Formula & Symmetry & System & Method & Remark & Result \\
\hline
NdHg & Pm-3m & - & r2SCAN & doubtful: the cells may be in different spin or electronic states, so their differences needn't come from the stated change & electronic DOS in a window of about ±0.4 eV centered on the Fermi energy 2.615 states/eV per atom; spin polarisation near the Fermi level 76.93 %; maximum atom-resolved spin moment 3.606 μB \\
hexagonal Ti$_{4}$SnSb & P$\bar{6}$m2, #187 & 1:1 superlattice & AM05 & - & electronic DOS in a window of about ±0.4 eV centered on the Fermi energy 1.090 states/eV per atom \\
orthorhombic Ti$_{4}$Ni$_{3}$Pt$_{3}$ & Amm2, #38 & 1:1 superlattice & PBEsol & - & electronic DOS in a window of about ±0.4 eV centered on the Fermi energy 0.750 states/eV per atom \\
HfTiBr3Cl3 & P31m & 1 + 1 superlattice & rev-vdW-DF2 & - & electronic DOS in a window of about ±0.4 eV centered on the Fermi energy 0.512 states/eV per atom \\
monoclinic Sr$_{2}$AgMg & P2$_{1}$/m, #11 & - & HSE06 & - & electronic DOS in a window of about ±0.4 eV centered on the Fermi energy 0.675 states/eV per atom \\
hexagonal GdAlGa & P6/mmm, #191 & 1:1 superlattice & PBEsol & - & electronic DOS in a window of about ±0.4 eV centered on the Fermi energy 0.579 states/eV per atom; spin polarisation near the Fermi level -33.47 %; maximum atom-resolved spin moment 6.837 μB \\
monoclinic CoIr$_{2}$PdSi$_{2}$Ge$_{2}$ & Pm, #6 & 1:1 superlattice & PBEsol & - & electronic DOS in a window of about ±0.4 eV centered on the Fermi energy 0.350 states/eV per atom \\
orthorhombic La$_{2}$Ni$_{4}$InPb & Pmm2, #25 & 1:1 superlattice & r2SCAN & - & electronic DOS in a window of about ±0.4 eV centered on the Fermi energy 0.690 states/eV per atom \\
orthorhombic ordered LaZr$_{0.5}$Ti$_{0.5}$Si$_{0.5}$Ge$_{0.5}$ & P222$_{1}$, #17 & 1:1 superlattice & r2SCAN & - & electronic DOS in a window of about ±0.4 eV centered on the Fermi energy 1.127 states/eV per atom \\
tetragonal Y$_{3}$PSb$_{2}$ & I4/mmm, #139 & - & PBEsol & - & electronic DOS in a window of about ±0.4 eV centered on the Fermi energy 0.164 states/eV per atom \\
orthorhombic HgAsP & I2$_{1}$2$_{1}$2$_{1}$, #24 & - & PBEsol & - & electronic DOS in a window of about ±0.4 eV centered on the Fermi energy 0.139 states/eV per atom \\
tetragonal MnCoRu$_{4}$Sb$_{2}$ & P4/mmm, #123 & 1:1 superlattice & PBEsol & - & electronic DOS in a window of about ±0.4 eV centered on the Fermi energy 0.998 states/eV per atom; spin polarisation near the Fermi level -5.76 %; maximum atom-resolved spin moment 3.321 μB \\
rock salt CdTe & - & - & r²SCAN-L & - & electronic DOS in a window of about ±0.4 eV centered on the Fermi energy 0.447 states/eV per atom \\
cubic MgLaGa$_{4}$ & F$\bar{4}$3m, #216 & - & PBEsol & - & electronic DOS in a window of about ±0.4 eV centered on the Fermi energy 0.694 states/eV per atom; Γ-point frequency of the computational cell's topmost phonon branch 215.9 cm^-1 \\
LiCoIrSi & R-3m & 2 + 2 superlattice & r2SCAN & - & electronic DOS in a window of about ±0.4 eV centered on the Fermi energy 0.399 states/eV per atom; polycrystalline shear modulus in the Voigt-Reuss-Hill approximation 128.9 GPa; Hill-averaged Young's modulus 322.9 GPa; Poisson's ratio (Voigt–Reuss–Hill average) 0.252; aggregate compressional wave velocity V$_{P}$ 6.015 km/s; shear sound speed (polycrystalline) 3.463 km/s \\
monoclinic PdCd$_{2}$Cu$_{2}$Au$_{2}$ & Pm, #6 & 2:2 superlattice & r2SCAN & - & electronic DOS in a window of about ±0.4 eV centered on the Fermi energy 0.303 states/eV per atom \\
tetragonal LuScSe$_{4}$ & P4mm, #99 & 1:1 superlattice & LAK & - & electronic DOS in a window of about ±0.4 eV centered on the Fermi energy 0.146 states/eV per atom \\
monoclinic CoPdSi$_{2}$ & P2$_{1}$, #4 & - & LDA & - & electronic DOS in a window of about ±0.4 eV centered on the Fermi energy 0.389 states/eV per atom \\
ScCoBC & Pmm2 & 3 + 3 superlattice & WC & - & electronic DOS in a window of about ±0.4 eV centered on the Fermi energy 0.582 states/eV per atom \\
rhombohedral NbSeS & R3m, #160 & 1:1 superlattice & HSE06+D3(BJ) & - & electronic DOS in a window of about ±0.4 eV centered on the Fermi energy 0.600 states/eV per atom; polycrystalline shear modulus in the Voigt-Reuss-Hill approximation 40.46 GPa; Hill-averaged Young's modulus 99.79 GPa; second-order elastic constant C$_{11}$ 192.3 GPa; second-order elastic constant C$_{12}$ 60.49 GPa; second-order elastic constant C$_{13}$ 9.25 GPa \\
cubic CdCoNiIn & F$\bar{4}$3m, #216 & - & HSE06 & not the ground state & electronic DOS in a window of about ±0.4 eV centered on the Fermi energy 0.292 states/eV per atom; spin polarisation near the Fermi level -10.34 %; maximum atom-resolved spin moment 1.873 μB \\
monoclinic ZrTiGaC & Pm, #6 & 1:1 superlattice & PBEsol & - & electronic DOS in a window of about ±0.4 eV centered on the Fermi energy 0.466 states/eV per atom \\
orthorhombic NbRuIrCu & Pmmm, #47 & - & mBEEF & - & electronic DOS in a window of about ±0.4 eV centered on the Fermi energy 0.737 states/eV per atom \\
orthorhombic NbVCrAl & Ama2, #40 & - & v2-sregTM & doubtful: the average over energy may be far from the value at the Fermi level itself, and can even change the other way & electronic DOS in a window of about ±0.4 eV centered on the Fermi energy 1.135 states/eV per atom \\
orthorhombic Nb$_{5}$V$_{5}$Pd$_{2}$ & Pmmm, #47 & 1:1 superlattice & PBEsol & - & electronic DOS in a window of about ±0.4 eV centered on the Fermi energy 1.169 states/eV per atom \\
D019 WIr$_{3}$ & - & - & r2SCAN & - & electronic DOS in a window of about ±0.4 eV centered on the Fermi energy 0.545 states/eV per atom \\
rock salt HfN & - & - & r2SCAN & - & electronic DOS in a window of about ±0.4 eV centered on the Fermi energy 0.294 states/eV per atom \\
monoclinic Fe$_{3}$CoPt$_{2}$ & P2/m, #10 & - & r2SCAN & - & electronic DOS in a window of about ±0.4 eV centered on the Fermi energy 0.496 states/eV per atom; spin polarisation near the Fermi level -49.43 %; maximum atom-resolved spin moment 3.111 μB \\
hexagonal Cu$_{2}$SnSb & P$\bar{6}$m2, #187 & - & PBEsol & - & electronic DOS in a window of about ±0.4 eV centered on the Fermi energy 0.368 states/eV per atom \\
monoclinic VWIr$_{4}$ & P2/m, #10 & 1:1 superlattice & r²SCAN+D3(BJ) & - & electronic DOS in a window of about ±0.4 eV centered on the Fermi energy 0.864 states/eV per atom \\
monoclinic VCoSiGe & P2$_{1}$/m, #11 & 2:2 superlattice & r2SCAN & - & electronic DOS in a window of about ±0.4 eV centered on the Fermi energy 0.691 states/eV per atom \\
rhombohedral Ti$_{2}$Al$_{3}$Pt$_{3}$ & R$\bar{3}$m, #166 & 2:2 superlattice & HSEsol & doubtful: the average over energy may be far from the value at the Fermi level itself, and can even change the other way & electronic DOS in a window of about ±0.4 eV centered on the Fermi energy 0.466 states/eV per atom \\